DFT results

crystal & symmetry & system & functional & calculated band-gap energy [eV] \\
\hline
LiBS2 & P3m1, No. 156 & uniaxial strain ε = +2% along [0001] & DFT-r2SCAN & 1.0 \\